DFT results

Mg3N2O8 (space group P2_1/c)
functional: DFT-PBE
average volume per atom: 10.9 A^3/atom